the aqueous cleavage of the Si-O bond of SiF3-OSiH3 (a cluster model of SiO2) by water (3 further explicit waters, in pure water, associative path) was studied in PBE0-D3(BJ)/SMD//B3LYP-D4 (remark: this method missed its lab check), where its ΔG‡(25 °C, largest rise from reactants or any earlier minimum) equals 31.8 kJ mol⁻¹ and its log10(k_Eyring/s⁻¹) per bond at 25 °C in pure water equals 7.2.

Within ωB97M-V/SMD//B3LYP-D4, the aqueous cleavage of the Ge-H bond of GeH(GeH3)2-H (a cluster model of germanium) by HF with H3O⁺ (3 further explicit waters, etchant at 1 mol/L, its parts already together, direct path with no adduct) (remark: this method missed its lab check; ωB97M-V's barriers for Ge and SiGe are far above those from measured etch rates) is found to have a ΔG‡(25 °C, largest rise from reactants or any earlier minimum) of 131.8 kJ mol⁻¹ and a log10 of the Eyring rate constant per bond (s⁻¹) at 25 °C and 1 M preassociated etchant of -10.3.